First-principles data

| Crystal | Space group | Case | Functional | Remark | Result |
|---|---|---|---|---|---|
| strontium silver arsenide SrAgAs | P6₃/mmc, #194 | neutral antisite arsenic on the silver sublattice, pure-element reservoirs, 24-atom supercell | GGA-PBEsol | - | ΔE_f 0.64 eV |
| ordered Ge₁.₅Si₁.₅N₄ | Pm, #6 | - | GGA-PBE | - | theoretical max. energy gap near E_F 3.427 eV; theoretical ε(lowest unoccupied) − ε(highest occupied) 3.427 eV |
| ordered Sb₂Se₀.₂₅S₀.₂₅Te₂.₅ | P1̄, #2 | - | PBE+D3(BJ) | - | ΔE_f -0.15 eV per atom |
| rocksalt potassium chloride | Fm3̄m, #225 | oxygen on the chlorine site, 1 out of 16 | GGA-PBEsol | - | net spin magnetisation per cell 1 μ_B; largest atomic spin magnetic moment 0.945 μ_B |
| lutetium aluminum oxide LuAl₃O₆ | R3, #146 | mercury on the lutetium site, 1 out of 4 | r²SCAN | - | a-axis length 4.998 Å; lattice constant c 13.26 Å; mean dopant-site bond length (CN = 6) 2.306 Å; relative change in volume per atom 0.544 % |
| 3R-calcium disilicide | R3̄m, #166 | neutral silicon vacancy, -1.2% biaxial (0001) strain, 48-atom supercell, Si-rich conditions | SevenNet-l3i5 (machine-learned potential) | - | ΔE_f 2.08 eV |
| lanthanum nickel silicide LaNiSi | I4₁md, #109 | (110) slab, film 5.8 angstroms in thickness | DFT-LDA | - | E_surf 1.40 J m-2 |
| CoNiSi4 | Pmmn | (100) surface, 5.7 Å film | DFT-LDA | doubtful | density of electronic states g(E) within roughly 0.2 eV on either side of the Fermi level 0.511 states/eV per atom |